formula	symmetry	system	theory	remark	a_iso(²⁷Al) [MHz]	²⁷Al dipolar hyperfine coupling b (A∥ = a_iso + 2b) [MHz]
AlN (aluminum nitride)	-	aluminum-site magnesium neighboring aluminum-site titanium (Mg(Al)–Ti(Al)), charge +1, spin 1/2, about Cs symmetry, nucleus: Al with 4 N at 1.87 to 1.91 Å, 1.91 Å from the atom with the most spin	HSE	the isotropic part lacks core polarization	-27.0	1.24
theta-aluminum oxide	C2/m	oxygen-site nitrogen neighboring an aluminum monovacancy (N(O)–V(Al)), charge -1, spin 1/2, on the Al site with 4 O at a mean 1.77 Å and the O site with 3 Al at a mean 1.79 Å, about C1 symmetry, nucleus: Al with 5 O at 1.82 to 1.97 Å and 1 N at 2.02 Å, part of the defect, 2.02 Å from the atom with the most spin	r2SCAN on HSE06 geometries	this charge is never the stable one; the isotropic part lacks core polarization	-14.2	1.20